DFT results

Calculations on the (100) surface of GaIn4P4As (Imm2) (6.2 Å thick) with HSEsol yield an electron affinity χ of 4.54 eV.

With HISS, we obtain for the (100) surface of NaBTiO4 (I-4) (7.4 Å thick) an electron affinity χ of 3.76 eV.

With HSE06, we obtain for the (11-20) surface of TlMnVCl6 (P312) (12.6 Å film) an electron affinity χ of 4.99 eV.

With HSE06+D3, we obtain for a sheet of MoSTe (Pmmn) (1 layer) an electron affinity χ of 3.76 eV.

With HISS, we obtain for the (100) surface of CdK2Cl4 (C2/m) (17.2 Å thick) an electron affinity χ of 1.77 eV.

Calculations on the (010) surface of Mg2RaS3 (Immm) (5.2 Å thick) with r²SCAN yield an electron affinity χ of 2.04 eV.

Calculations on the (110) surface of CdF2 (P42/mnm) (10.8 Å film) with HSE06 yield an electron affinity χ of 4.75 eV. Experiment gives CdF2 (fluorite, Fm-3m) an electron affinity of 4 eV (single crystal, photoemission yield).

Calculations on an isolated sheet of Sb4STe5 (Cm) (3 monolayers) with HSE06+D3 (remark: doubtful) yield an electron affinity χ of 4.12 eV.

With TASK, we obtain for an isolated sheet of Ga2Se3 (C2/m) (2 monolayers) an electron affinity χ of 3.29 eV.

With GGA-PBEsol, we obtain for the (100) surface of Pt3Ti3Ge2Si (Imm2) (8.3 Å thick) an electron affinity χ of 4.21 eV.

Calculations on the (100) surface of ZnSr2NAs (P21/m) (19.5 Å thick) with TM yield an electron affinity χ of 1.64 eV.

With r²SCAN, we obtain for the (100) surface of AuRbSeS2 (C2/c) (12.1 Å thick) (remark: doubtful: the cells may differ in a second way, such as a distortion that only some of them made, so their differences needn't come from the stated change) an electron affinity χ of 3.25 eV.